Formula & System & Method & Remark & Surface energy (mean of both faces, relative to the crystal and free H2O at 0 K) [J/m²] \\
\hline
Pbcn Hf0.5Zr0.5O2 (111) slab in vacuum (5 cation layers) & indices defined for lattice constants 4.9, 5.7, 5.2 Å, hafnium and zirconium occupying alternate planes, double-sided adsorption with 2 H2O per side in a 48 Å² cell & r2SCAN on r2SCAN+rVV10 geometries & the same calculation in r2SCAN+rVV10 missed its lab check; it may have no barrier to the lower form; only metastable & 0.24 \\
Pbcn ZrO2 (010) slab in vacuum (6 cation layers) & indexing cell 5.0 Å × 5.6 Å × 5.2 Å, H2O uptake of 2 per 26 Å² per side & LDA on r2SCAN+rVV10 geometries & the same calculation in r2SCAN+rVV10 missed its lab check; the Pbcn crystal isn't quite a minimum; it may have no barrier to the lower form; only metastable & -0.39 \\